r2SCAN with spin-orbit coupling run on HgPt2Se3 (space group #164) finished: r2SCAN+SOC band gap = 0.00 eV
r2SCAN with spin-orbit coupling run on chalcopyrite ZnGeSb2 (space group I-42d) finished: r2SCAN+SOC band gap = 0.05 eV